| Crystal | Space group | Case | Theory | Magnetic moment of Ga (at the transition state) [μB] | Relaxation volume (at the transition state) [Å³] | Shortest Ga-Hf distance (at the transition state) [Å] |
|---|---|---|---|---|---|---|
| Hf | P6₃/mmc, hexagonal | vacancy-mediated migration of Ga, substitutional on the Hf site, paired with V_Hf | r2SCAN | 0 | -17.0 | 2.80 |